DFT results

r2SCAN+rVV10 predicts that triclinic Ge4 S1 Se3 [P-1] has an elastic constant (C44) of 17.7 GPa, an elastic constant (C55) of 17.8 GPa, an elastic constant (C66) of 15.6 GPa, an elastic constant (C14) of 0.2 GPa, an elastic constant (C15) of 0.2 GPa and an elastic constant (C16) of 18.0 GPa. DFT (r2SCAN) gives tetragonal Bi2 Br1 Nd1 O4 [P4/mmm] an electrons per atom (filled shells, Nd 5d) of 1.1, a band centre from the valence band top (filled shells, Nd 5d) of -2.78 eV, an electrons per atom (filled shells, Bi 6s) of 1.8, a band centre from the valence band top (filled shells, Bi 6s) of -8.36 eV, an electrons per atom (filled shells, Bi 6p) of 1.4 and a band centre from the valence band top (filled shells, Bi 6p) of -3.33 eV. DFT (r2SCAN) predicts that Ba3Au3Ga2 [Cmcm] has a colour CIELAB (L*) of 76, a colour CIELAB (a*) of 1, a colour CIELAB (b*) of 6 and a colour CIELAB (C*) of 6. DFT (r2SCAN) predicts that tetragonal Au1 Mo1 Pd2 [P4/mmm] has a width of hyperbolic range of 0.00 eV and a mean interband ε2 from 800 to 2500 nm of 42. r2SCAN+U predicts that tetragonal O6 Ra2 Ti1 U1 [I4/mmm] has a mean Bader basin volume (Ra) of 25.1 Å³, a mean Bader basin volume (U) of 14.8 Å³, a mean Bader basin volume (Ti) of 8.4 Å³ and a mean Bader basin volume (O) of 13.6 Å³. DFT (r2SCAN) gives rhombohedral C2 V3 [R-3c] a colour CIELAB (L*) of 80, a colour CIELAB (a*) of 0.00, a colour CIELAB (b*) of 4 and a colour CIELAB (C*) of 4. r2SCAN+rVV10 predicts that monoclinic Al1 B1 Cs2 Se4 [C2] has a distance to the next valence band of 0.44 eV. r2SCAN+rVV10 predicts that orthorhombic Ba1 Ca1 Te2 [Pmmn] has a mean electron mass of 0.39 electron masses. DFT (r2SCAN) gives tetragonal Ir4 Sn3 Sr2 Zn1 [P-4m2] a nearest neighbours (Ir–Sn) of 2.62 Å, a nearest neighbours (Ir–Zn) of 2.62 Å and a nearest neighbours (Sr–Ir) of 3.39 Å. DFT (r2SCAN) gives Ag5Al [Pmmn] an energy of formation of -0.02 eV per atom. r2SCAN shifted to the HSE06 gap predicts that Rb2AuBrF8 [Immm] has an onset of direct absorption at 1 per μm of 6.02 eV, a calculated onset above band gap of 1.85 eV, an onset of direct absorption at 10 per μm of 6.28 eV, a direct absorption at 589 nm of 0.00 per μm and an efficiency of an ideal solar cell 0.5 μm thick by direct absorption of 0.0 %. r2SCAN+rVV10 predicts that trigonal Br9 Cs3 Ge2 Pb1 [P-3m1] has a volume of 35.4 Å³ per atom. hybrid DFT (HSE06) gives Pu2Br5 [P21/m] a calculated least direct gap of 0.15 eV. hybrid DFT (HSE06) gives tetragonal gallium orthoarsenate (GaAsO₄) [I4₁md] a calculated least direct gap of 2.39 eV and a calculated band gap with spin-orbit coupling of 2.39 eV. DFT (r2SCAN) gives CaBe2Ge2-type ThCo₂P₂ a band centre from the Fermi level (filled shells, P 3p) of -4.53 eV. DFT (r2SCAN) gives tetragonal Rh5 Sc1 Zn4 [P4/mmm] a states at the Fermi level per eV per atom of its element (Sc 3d) of 0.19, a states at the Fermi level per eV per atom of its element (Rh 4d) of 0.56 and a states at the Fermi level per eV per atom of its element (Zn 3d) of 0.018.